Calculated properties

r2SCAN predicts that an O atom (bonded to 3 In; 2.74 Å from the defect) at an O vacancy holding one H (charge -1; as H on metal; the missing O was bonded to 2 In and 1 Ga; nearest metals Ga at 2.1 Å, Ga at 2.3 Å, In at 2.6 Å, In at 2.8 Å and In at 3.5 Å) in InGaZnO₄ in the amorphous phase (remark: not checked against measurements; a learned potential made the glass; it may ionize in a larger cell; metals trap two of the electrons, and in HSE06 such forms are almost never as stable as charge +1; without the cell's charged background, about 0.2 eV higher per unit of positive charge; with the core hole its sign may differ) has an initial-state chemical shift of the O 1s binding energy from its mean in the defect-free film of -0.36 eV and an initial-state O 1s core-level shift (CLS) from the same atom's binding energy in the pristine structure of 0.17 eV.